crystal; space group; method; photon energy at which the direct absorption coefficient reaches 10 μm⁻¹ [eV]; α at 589 nm (direct transitions only) [per μm]; ideal PCE at 0.5 μm absorber thickness (direct transitions only) [%]
Li3HSe; Pm-3m; r²SCAN shifted to the HSE06 gap; 5.14; 0.00; 0.0
cubic Ba2 O6 Pd1 Zr1; Fm-3m, no. 225; r²SCAN shifted to the HSE06 gap; 3.44; 0.00; 5.2
cubic Cr1 Cs2 H6 K1; Fm-3m, no. 225; r²SCAN shifted to the HSE06 gap; 5.68; 0.00; 0.0
cubic F2 Ra1; Fm-3m, no. 225; r²SCAN shifted to the HSE06 gap; 8.77; 0.00; 0.0